| Crystal | Symmetry | System | Functional | Remark | Midgap formation energy [eV] |
|---|---|---|---|---|---|
| Na<sub>4</sub>CdU<sub>3</sub>N<sub>8</sub> | R-3m | O substituting for N, lattice site 18h, frac. coords 0.15 0.85 0.1, host decomposition products as atomic reservoirs | r2SCAN with HSE06 band edges | further charges may be stable | 0.32 |
| AsSF | P2<sub>1</sub>/m | O substituting for F, Δμ at the growth limit of lowest defect ΔH<sub>f</sub> | r2SCAN+rVV10 with HSE06 band edges | further charges may be stable | 0.63 |
| Nb<sub>2</sub>O<sub>2</sub>(Se<sub>2</sub>O<sub>5</sub>)(SeO<sub>3</sub>)<sub>2</sub> | Pc | Hf substituting for Nb, 2a site at x = 0.35, y = 0.49, z = 0.89, growth conditions giving the lowest defect formation energy | r2SCAN with HSE06 band edges | - | 0.70 |
| YCuTe<sub>2</sub> | P3m1 | Cu on the Y site, Δμ at the growth limit of lowest defect ΔH<sub>f</sub> | r2SCAN+rVV10 with HSE06 band edges | further charges may be stable | 0.23 |
| CsCa(N3)3·H2O | P-1 | H vacancy, site 2i at 0.03 0.54 0.31, in equilibrium with the phases into which the crystal would decompose | r2SCAN with HSE06 band edges | further charges may be stable | 1.07 |
| perovskite CaHfS<sub>3</sub> | - | Mn substituting for Hf, Δμ at the growth limit of lowest defect ΔH<sub>f</sub> | r2SCAN with HSE06 band edges | further charges may be stable | 0.61 |
| CsNa<sub>8</sub>B<sub>21</sub>O<sub>36</sub> | I-4 | Ba substituting for Cs, Δμ at the growth limit of lowest defect ΔH<sub>f</sub> | r2SCAN with HSE06 band edges | - | 0.55 |
| MgZrN<sub>2</sub> | I4<sub>1</sub>/amd | O substituting for N, Δμ at the growth limit of lowest defect ΔH<sub>f</sub> | r2SCAN with HSE06 band edges | further charges may be stable | -0.42 |
| alpha-AgGaO<sub>2</sub> | R-3m | Mg substituting for Ga, reservoirs: phases into which the host would decompose | r2SCAN with HSE06 band edges | - | 0.88 |
| Tb<sub>3</sub>ONSe<sub>2</sub> | C2/m | Se on the O site, Δμ at the growth limit of lowest defect ΔH<sub>f</sub> | r2SCAN with HSE06 band edges | - | 2.05 |
| Hf<sub>2</sub>ON<sub>2</sub> | P1 | Nb substituting for Hf, 1a site at x = 0.0, y = 0.51, z = 0.5, growth conditions giving the lowest defect formation energy | r2SCAN with HSE06 band edges | further charges may be stable | 0.11 |
| Sb2S3 | C2/m | Mn on Sb's site, site 4i at 0.25 0 0.68, in the growth that favours it most | r2SCAN+rVV10 with HSE06 band edges | - | 0.58 |
| Ra<sub>2</sub>In<sub>2</sub>O<sub>5</sub> | Ima2 | Cl substituting for O, 8c position, (x, y, z) = (0.14, 0.05, 0.48), growth chemical potentials minimizing the defect's E<sub>form</sub> | r2SCAN with HSE06 band edges | - | 0.64 |
| ordered Mg<sub>0.5</sub>Cd<sub>0.5</sub>O | R-3m | missing O atom, Δμ at the growth limit of lowest defect ΔH<sub>f</sub> | r2SCAN with HSE06 band edges | further charges may be stable | 0.21 |
| SrMgP<sub>3</sub>O<sub>2</sub>N<sub>5</sub> | P2<sub>1</sub>/c | N on the O site, lattice site 4e (0.21, 0.09, 0.13), growth environment where the defect forms most readily | r2SCAN with HSE06 band edges | - | 0.34 |
| AcSF | P4/nmm | Ce substituting for Ac, Δμ at the growth limit of lowest defect ΔH<sub>f</sub> | r2SCAN with HSE06 band edges | - | 0.15 |